r2SCAN+rVV10 run on Ca2CuSi (R3m) finished: resistivity times mean free path along worst axis = 36.3 ×10⁻¹⁶ Ω m², spin polarisation of current = -12 %
r2SCAN shifted to the HSE06 gap run on platinum(IV) sulfide (PtS₂) (Fd3̄m, cubic) finished: direct absorption at 589 nm = 0.00 per μm, efficiency of an ideal solar cell 0.5 μm thick by direct absorption = 17.5 %
r²SCAN run on Pd₂BiTe (Pbcm, orthorhombic) finished: nearest neighbours (Pd–Te) = 2.75 Å, nearest neighbours (Pd–Bi) = 2.85 Å
HSE run on Rb4YbI6 (R-3c) finished: calculated least direct gap = 3.14 eV, calculated band gap with spin-orbit coupling = 2.50 eV, calculated least direct gap with spin-orbit coupling = 2.50 eV
r²SCAN run on LaMgAuSn (F4̄3m, cubic) finished: interband ε2 (0.5 eV) = 140, interband ε2 (0.75 eV) = 46, interband ε2 (1 eV) = 44, interband ε2 (1.25 eV) = 39, interband ε2 (1.5 eV) = 20, interband ε2 (2 eV) = 21
r²SCAN run on Ca₆CuAg₃ (P2₁/m, monoclinic) finished: mean Bader charge (Ca) = 1.24 e, mean Bader charge (Cu) = -1.79 e, mean Bader charge (Ag) = -1.89 e
r²SCAN run on Nb₂FeRu₅B₂ (P4/mbm, tetragonal) finished: field gradient Vzz (B) = 0.19 ×10²¹ V/m², field gradient's asymmetry (B) = 0.64, quadrupole coupling size (B) = 0.190 MHz, highest NQR line (B) = 0.101 MHz
r2SCAN+rVV10 run on La6CuSb2 (P-62m) finished: volume = 31.5 Å³/atom
r²SCAN run on Sc₂Mg₃Pt₄ (C2/m, monoclinic) finished: calculated band gap with spin-orbit coupling = 0.00 eV
r²SCAN run on CaLa2SnO6 (R3) finished: formation energy = -3.09 eV/atom
r²SCAN run on ThRe₄Si₂ (Pnnm, orthorhombic) finished: colour CIELAB (L*) = 76, colour CIELAB (a*) = 0.00, colour CIELAB (b*) = -3, colour CIELAB (C*) = 3
r²SCAN run on CrMnGa (I4mm, tetragonal) finished: absorption of a small sphere in water (400 to 700 nm) = 14 μm²/μm³, absorption of a small sphere in water (700 to 1350 nm) = 4.6 μm²/μm³
r2SCAN+rVV10 run on Na₂LaAcS₄ (P2/m, monoclinic) finished: energy above hull = 7 meV/atom, cohesive energy = 4.94 eV/atom, density = 4.31 g/cm³, formation energy with spin-orbit coupling = -2.114 eV/atom
r²SCAN run on LuCuSn (P6₃/mmc, hexagonal) finished: resistivity times mean free path along worst axis = 36.3 ×10⁻¹⁶ Ω m²
HSE run on HoPaN₂Se (I4mm, tetragonal) (remark: 4f levels left out) finished: calculated band gap = 2.57 eV
r²SCAN run on Ca2Ni3SnGe (Pmma) finished: field gradient Vzz (Sn) = 17.3 ×10²¹ V/m², field gradient's asymmetry (Sn) = 0.97, field gradient Vzz (Ge) = 7.26 ×10²¹ V/m², field gradient's asymmetry (Ge) = 0.90, quadrupole coupling size (Ge) = 34.4 MHz, highest NQR line (Ge) = 5.34 MHz
r²SCAN run on Sc₈As₄PS₃ (R3̄m, rhombohedral) finished: formation energy = -1.83 eV/atom
r2SCAN+rVV10 run on Y₆Sb₂PTe₃ (C2/m, monoclinic) finished: field gradient Vzz (Sb) = 1.85 ×10²¹ V/m², field gradient's asymmetry (Sb) = 0.92, quadrupole coupling size (Sb) = 24.3 MHz, highest NQR line (Sb) = 6.51 MHz, field gradient Vzz (P) = -1.20 ×10²¹ V/m², field gradient's asymmetry (P) = 0.02
r2SCAN+U run on FeSeO4·H2O (C2/c) finished: nearest neighbours (H–O) = 0.98 Å, nearest neighbours (Se–O) = 1.64 Å, nearest neighbours (Fe–O) = 2.07 Å
r²SCAN run on AgIn₃Sn₂ (Cmmm, orthorhombic) finished: unscreened plasma energy of free electrons = 7.69 eV, least unscreened plasma energy over polarisations = 5.75 eV, lowest plasmon = 11.51 eV, plasmonic quality −ε1/ε2 at 633 nm = 1.7, sunlight absorbed by an opaque piece = 14 %, daylight through a 10 nm film = 13 %
r²SCAN run on Pd₆AuGe (P4/mmm, tetragonal) finished: interband ε2 (0.5 eV) = 104, interband ε2 (0.75 eV) = 74, interband ε2 (1 eV) = 39, interband ε2 (1.25 eV) = 27, interband ε2 (1.5 eV) = 23, interband ε2 (2 eV) = 19
r²SCAN run on Sc4PdAg2Al (R-3m) finished: nearest neighbours (Sc–Pd) = 2.80 Å, nearest neighbours (Sc–Ag) = 2.85 Å, nearest neighbours (Sc–Al) = 2.97 Å
r2SCAN+rVV10 run on Cs₂InSbI₆ (R3̄, rhombohedral) finished: reflectance (450 nm) = 22 %, reflectance (550 nm) = 30 %, reflectance (633 nm) = 45 %, reflectance (650 nm) = 44 %
r²SCAN run on barium fluoride phosphate (Ba₅(PO₄)₃F) (P6₃/m, hexagonal) finished: bulk over shear modulus = 2.32, longitudinal sound speed = 4.85 km/s, transverse sound speed = 2.54 km/s, mean sound speed = 2.84 km/s, Debye temperature = 331 K, minimum lattice thermal conductivity = 0.85 W/(m K)